Calculations on gaseous c-C5F8⁺ (doublet, cation of: octafluorocyclopentene) with ωB97X-D3(BJ) yield a shortest C-F bond length of 1.265 Å, a longest C-F bond length of 1.341 Å, a shortest C-C bond length of 1.420 Å and a longest C-C bond length of 1.574 Å.